Computed values

* (111) surface of silicon with every outermost atom terminated by a single hydrogen atom, etch step (*Si)GeCl3 + HCl(g) → *SiH + GeCl4(g) (HCl breaking the last Ge-Si back bond), in-plane cell area of 1.15 nm²: r2SCAN+rVV10 (remark: this method missed its lab check on barriers) activation barrier (from the adsorbed state) 2.40 eV, transition-state energy (relative to the separated reactants) 2.16 eV, reverse barrier (from the adsorbed products) 2.27 eV, overall barrier (largest rise from any state to a later one, desorption included) 2.40 eV
* hydroxylated α-cristobalite SiO2(101) with 4.9 single silanols per nm², reaction O-H* + PO(OMe)3 → O-PO(OMe)2* + MeOH (first ligand exchange), surface supercell of 1.63 nm²: r2SCAN+rVV10 (remark: this method missed its lab check on barriers) activation barrier (from the adsorbed state) 1.90 eV, transition-state energy (relative to the separated reactants) 0.73 eV, reverse barrier (from the adsorbed products) 1.82 eV
* otherwise adsorbate-free Si(001)-(2×1) slab containing rebonded SB steps, reaction CH3* + H* → CH4(g) (recombinative desorption) at two neighbouring rebonded atoms at a step's foot (Si-CH3 and Ge-H), surface supercell of 4.73 nm²: rev-vdW-DF2//r2SCAN+rVV10 (remark: r2SCAN+rVV10 missed its lab check on barriers; its electronic state is in doubt; the steps were kept buckled, though a level form with spins is lower in some methods) activation barrier 2.48 eV